[DFT (LDA)] In2ZrCl6 in R-3, on the lattice of In2ZrBr6 (remark: doubtful: the result may have an error that comes from the set-up or the analysis): electron effective mass = 2.25 electron masses
[DFT-PBEsol] Y2GeO5 in C2/c: electron effective mass = 0.46 electron masses
[vdW-DF2] AlSiO3 in P-31m, +1% isotropic strain within the (0001) plane: electron effective mass = 0.47 electron masses
[r2SCAN+D3(BJ)] C6NH6Br3 in P21/m, -3% isotropic strain within the (001) plane (remark: doubtful): electron effective mass = 2.68 electron masses
[r2SCAN+D3(BJ)] SnZrHf2S8 in P1 (remark: doubtful): electron effective mass = 0.54 electron masses
[DFT-PBEsol] CaLi4As2 in C2/m, on the lattice of CaLi4P2 (remark: doubtful): electron effective mass = 0.38 electron masses
[rev-vdW-DF2] ordered Mo0.75W0.25Te2 in Imm2, +1.5% biaxial strain parallel to (010), zero out-of-plane strain (remark: doubtful): electron effective mass = 0.53 electron masses
[HSE06+D3] CS2 in P42/mnm, +0.75% isotropic strain within the (001) plane: electron effective mass = 1.52 electron masses
[MVS] AgKRbP in P21/m: electron effective mass = 0.42 electron masses
[DFT (LDA)] CTe2 in Pbcn (remark: doubtful): electron effective mass = 0.66 electron masses
[DFT-r2SCAN] Bi3SbV4O16 in P2: electron effective mass = 1.54 electron masses
[GLLB-SC] CsAlS2 in C2/c, -0.75% uniaxial strain along [010]: electron effective mass = 0.38 electron masses
[SCAN+rVV10] C3IN in P21/m, at the lattice parameters of C3BrN: electron effective mass = 0.72 electron masses
[TASK] Ba6MoWO12 in R-3, +2% biaxial strain in the (10-10) plane: electron effective mass = 2.24 electron masses
[DFT-HSE06] wurtzite CdTe in P63mc, shear strain of +4.5% between the [0001] and [11-20] directions: electron effective mass = 0.10 electron masses; vs lab value: unstrained CdTe (zincblende, F-43m): electron mass = 0.11 m_e (300 K)
[r2SCAN+rVV10] C6H18F2N2Pd in C2/m (remark: doubtful): electron effective mass = 1.97 electron masses
[DFT-HSE06] Al2NaS3I in Cm: electron effective mass = 0.36 electron masses
[r2SCAN+D4] C8H18As2O4 in C2/m, P = 1 GPa: electron effective mass = 3.32 electron masses
[DFT (LDA)] C16H10ZnN4S4 in C2: electron effective mass = 2.86 electron masses
[MS-PBEl] Pb3Sn3Se5Te in P4mm: electron effective mass = 0.39 electron masses
[DFT-PBEsol] BaSrGe4O6 in Amm2: electron effective mass = 0.30 electron masses
[DFT-PBEsol] BiCd2PSe6 in Cmc21: electron effective mass = 0.70 electron masses
[rVV10] ordered Ga0.875Al0.125S in P3m1: electron effective mass = 0.19 electron masses
[DFT-PBEsol] calcium ferrite-type Al2CaO4: electron effective mass = 0.84 electron masses